First-principles data

yttrium indium oxide (Y6In2O) (Fm-3m, No. 225)
functional: PBEsol
formation energy from the elements: -0.97 eV per atom